Calculated properties

Measurements on AlN (P63mc) find a formation enthalpy of -318.2 kJ/mol (hexagonal). DFT-PBE gives AlN a formation enthalpy of -1.38 eV/atom. r2SCAN0 gives NiTa2O6 [P42/mnm] (on the r2SCAN+U structure) a theoretical band gap Eg of 5.53 eV. B3LYP gives huntite-type GdFe3(BO3)4 (on the r2SCAN+U structure) a theoretical direct gap Eg^dir of 3.72 eV. hybrid DFT (HSE06) gives antifluorite K2Se [Fm-3m] (on the r2SCAN+rVV10 structure) a theoretical direct gap Eg^dir of 3.20 eV.